Compound & System & Method & Remark & Mean change on doping in the bond vectors of cation layer 1 (counted from the face near the dopants) [Å] & Mean change on doping in the bond vectors of cation layer 2 (counted from the face near the dopants) [Å] & Mean change on doping in the bond vectors of cation layer 3 (counted from the face near the dopants) [Å] & Mean change on doping in the bond vectors of cation layer 4 (counted from the face near the dopants) [Å] & Mean change on doping in the bond vectors of cation layer 5 (counted from the face near the dopants) [Å] & Mean change on doping in the bond vectors of cation layer 6 (counted from the face near the dopants) [Å] \\
\hline
T-phase (P42/nmc) ZrO₂ (101) film with 6 layers of metal ions and vacuum on both sides & indexed with a = 3.6 Å, b = 3.6 Å, c = 5.2 Å, no adsorbates, La-doped in the second cation layer, 2 La on Zr sites and 1 O vacancy per 45 Å² cell & r²SCAN+rVV10 & not checked against measurements; the doped film is only metastable & 0.54 & 0.41 & 0.16 & 0.06 & 0.03 & 0.03 \\
T-phase (P42/nmc) ZrO₂ (101) film with 6 layers of metal ions and vacuum on both sides & 3.6 × 3.6 × 5.2 Å indexing cell, bare, 1 Zr replaced by Ti per 45 Å² cell, dopants in the top cation layer & r²SCAN+rVV10 & not checked against measurements & 0.40 & 0.17 & 0.05 & 0.01 & 0.01 & 0.01 \\